Mg2Rh3In (space group Cmmm), (100) surface plane, film 11.0 angstroms in thickness by r2SCAN meta-GGA → mean nearest-neighbour distance 2.674 Å, slab thickness between the outermost nuclei 9.068 Å, closest atom–atom distance 2.625 Å
YSc2Sb3, film, in (100) orientation,, roughly 8 Å in thickness, corresponding to a {110} face of the cubic parent by HISS → average DOS within approximately ±0.2 eV of the Fermi level 0.087 states/eV per atom
Sr3InAlSi2 (space group Imm2), (010) surface, 4.8 Å film by HSE06 hybrid DFT → theoretical energy band gap 0.00 eV
ZrPd6Zn (space group P4/mmm), neutral O interstitial, 32-atom cell by r²SCAN+rVV10 → average DOS within approximately ±0.4 eV of the Fermi level 0.515 states/eV per atom
Sc4S5Se (space group C2/m) by HSE06 hybrid DFT → length of lattice vector a 16.11 Å, length of lattice vector b 3.725 Å, unit-cell edge length c 7.668 Å, density 3.136 g/cm^3, mean nearest-neighbour distance 2.521 Å, β (conventional cell) 105.3 degrees
YAg8 (space group I4/mmm), (110) surface plane, film 12.4 angstroms in thickness by GGA-PBEsol → surface energy γ 1.03 J/m2
Sc7In (space group Fm-3m) by GGA-PBEsol → average DOS within approximately ±0.4 eV of the Fermi level 1.563 states/eV per atom
Ti3FeRh2 (space group P4/mmm), (110) surface plane, film 6.2 angstroms in thickness by GGA-PBEsol (remark: doubtful) → average DOS within approximately ±0.2 eV of the Fermi level 0.899 states/eV per atom
Hf2S (space group P6_3/mmc), Pd_Hf center, 6.25% Pd substitution by v2-sregTM → average DOS within approximately ±0.4 eV of the Fermi level 0.459 states/eV per atom
ScTeS (space group Cmcm), neutral O_i center, 36-site supercell by optPBE-vdW → average DOS within approximately ±0.4 eV of the Fermi level 0.232 states/eV per atom
Ca3Pd, film, in (010) orientation,, around 10 Å in thickness by r2SCAN meta-GGA → average DOS within approximately ±0.2 eV of the Fermi level 0.638 states/eV per atom
Sr3PtPd8 (space group C2/m), Ag substituting for Pd (7-fold site), 1 in 24 by GGA-PBEsol → substitution energy 0.30 eV
Pb4S3Se (space group P-1), neutral Se-on-S antisite (site 2 of 4), 32-atom cell by GGA-PBEsol → theoretical gap between the highest occupied and lowest unoccupied levels 0.149 eV
CaZnO2 (space group Pnma), neutral V_Ca center, 32-site supercell by GGA-PBEsol (remark: doubtful: the moment doesn't fit the electron count, so bands are partly filled on this k-mesh) → total magnetization of the cell 0.751 μ_B, highest spin magnetic moment among all atomic sites 0.113 μ_B
Ce2Pd4CuGa3 (space group P-4m2) by GGA-PBEsol → length of lattice vector a 4.038 Å, unit-cell edge length c 11.05 Å, density 9.021 g/cm^3, mean nearest-neighbour distance 2.613 Å, Cu–neighbour distance averaged over the 8 closest atoms 2.707 Å
PdAu3Cu2Sn8 (space group Pm) by r²SCAN+D3(BJ)-ATM (remark: doubtful: it includes the strain energy of another functional's geometry) → energy relative to the composition-weighted average of Pd2CuSn4 and Au2CuSn4 in their R-3m forms -2.665 meV per atom
NbMoS3Se (space group Cm) by rVV10 → volume 19.9 Å3/atom
PtAu3 (space group Pmmm), neutral V_Au center (next to 10 Au and 2 Pt), 32-site supercell, μ_Pt at the Pt-rich limit by HSE06 hybrid DFT (remark: doubtful: it includes the strain energy of another functional's geometry) → energy of formation 0.99 eV
CdHg2Zn2Se5 (space group I-4m2) by r²SCAN+D4 → electron effective mass m* 0.05 mₑ
Ca2LaNi (space group P4mm) by GGA-PBEsol → lowest ω_opt(Γ) (< 0 if imaginary) 63.23 cm⁻¹
Y2IrSi2 (space group P4/mbm), (100) surface plane, film 6.4 angstroms in thickness by HISS+SOC → workfunction 3.49 eV
Pt5Cu (space group C2/m) by PET-OMat-S (machine-learned potential) → volume 15.0 Å3/atom
Ga2AsSb (space group Pmn2_1), (110) surface plane, film 8.1 angstroms in thickness by HSE06 hybrid DFT → mean nearest-neighbour distance 2.541 Å, slab thickness between the outermost nuclei 7.372 Å, closest atom–atom distance 2.443 Å
CaZnSi (space group P63/mmc), neutral Zn vacancy, 54-atom cell by r2SCAN meta-GGA → average DOS within approximately ±0.4 eV of the Fermi level 0.163 states/eV per atom